Within r²SCAN+rVV10, LiAc6Si2S14 (No. 143) is found to have a dNN(Si–S) of 2.10 Å, a dNN(Li–S) of 2.68 Å and a dNN(Ac–S) of 2.95 Å.
WMo3Se2S6 (No. 187) was studied in r²SCAN+rVV10, where its dNN(Mo–S) equals 2.41 Å, its dNN(W–S) equals 2.41 Å and its dNN(Mo–Se) equals 2.51 Å.
Ti2CSb (No. 166) was studied in r2SCAN, where its dNN(Ti–C) equals 2.15 Å and its dNN(Ti–Sb) equals 2.96 Å.
V3Rh3Pd2 (Immm) was studied in r2SCAN, where its dNN(V–Rh) equals 2.63 Å and its smallest palladium–palladium separation d_min equals 2.67 Å.
Within r²SCAN+rVV10, Rb3NbPoSe3 (No. 160) is found to have a dNN(Nb–Se) of 2.40 Å, a dNN(Nb–Po) of 2.77 Å and a dNN(Rb–Se) of 3.47 Å.
Y3Pd4Ge6 (No. 11) was studied in r2SCAN, where its dNN(Pd–Ge) equals 2.39 Å and its dNN(Y–Ge) equals 3.02 Å.
Within r2SCAN, Sc2NiGa2 (Amm2) is found to have a dNN(Ni–Ga) of 2.42 Å, a dNN(Sc–Ni) of 2.71 Å and a dNN(Sc–Ga) of 2.77 Å.
C18H16F4N2 (No. 2) was studied in r²SCAN+rVV10, where its dNN(C–H) equals 1.08 Å, its dNN(C–N) equals 1.27 Å, its dNN(C–F) equals 1.34 Å and its smallest carbon–carbon separation d_min equals 1.38 Å.
Cs3AuSe (No. 11) was studied in r²SCAN+rVV10, where its smallest gold–gold separation d_min equals 2.84 Å, its dNN(Cs–Au) equals 3.41 Å and its dNN(Cs–Se) equals 3.52 Å.
C9H10O2 (P21) was studied in r²SCAN+rVV10, where its dNN(H–O) equals 1.01 Å, its dNN(C–H) equals 1.08 Å, its dNN(C–O) equals 1.23 Å and its smallest carbon–carbon separation d_min equals 1.39 Å.
Within r²SCAN+rVV10, BaLaCuTeSe2 (Pnma) is found to have a dNN(Cu–Se) of 2.49 Å, a dNN(Cu–Te) of 2.59 Å, a dNN(La–Se) of 3.04 Å and a dNN(Ba–Se) of 3.33 Å.
Within r2SCAN, LiRaYO3 (Cmcm) is found to have a dNN(Li–O) of 1.90 Å, a dNN(Y–O) of 2.26 Å and a dNN(Ra–O) of 2.85 Å.
Rb3Tl3CaCl8 (No. 166) was studied in r²SCAN+rVV10, where its dNN(Ca–Cl) equals 2.75 Å, its dNN(Tl–Cl) equals 3.18 Å and its dNN(Rb–Cl) equals 3.22 Å.
Sc5Pt2 (No. 72) was studied in r2SCAN, where its dNN(Sc–Pt) equals 2.65 Å.
Ca3Si5 (No. 189) was studied in r2SCAN, where its smallest silicon–silicon separation d_min equals 2.35 Å and its dNN(Ca–Si) equals 3.13 Å.
La2Pd3CuSb4 (No. 115) was studied in r2SCAN, where its dNN(Pd–Sb) equals 2.62 Å, its dNN(Cu–Sb) equals 2.67 Å and its dNN(La–Pd) equals 3.43 Å.
FrKH2 (No. 166) was studied in r²SCAN+rVV10, where its dNN(K–H) equals 2.88 Å and its dNN(Fr–H) equals 3.16 Å.
Within r2SCAN, Ag2Zn5 (No. 12) is found to have a dNN(Ag–Zn) of 2.71 Å and a smallest zinc–zinc separation d_min of 2.72 Å.
La6Zn5Ge (No. 65) was studied in r2SCAN, where its dNN(La–Zn) equals 3.15 Å and its dNN(La–Ge) equals 3.20 Å.
Within r2SCAN, KBr2F11 (No. 140) is found to have a dNN(Br–F) of 1.75 Å and a dNN(K–F) of 2.72 Å.
Mg2NiIn (No. 123) was studied in r2SCAN, where its dNN(Mg–Ni) equals 2.64 Å and its smallest indium–indium separation d_min equals 3.08 Å.
Within r2SCAN, AgTi6S12 (No. 12) is found to have a dNN(Ti–S) of 2.40 Å and a dNN(Ag–S) of 2.65 Å.
Ba3Ag3Sn (No. 12) was studied in r2SCAN, where its dNN(Ag–Sn) equals 2.82 Å, its smallest silver–silver separation d_min equals 2.83 Å and its dNN(Ba–Ag) equals 3.48 Å.
Within r2SCAN, SrSiF6 (No. 148) is found to have a dNN(Si–F) of 1.69 Å and a dNN(Sr–F) of 2.45 Å.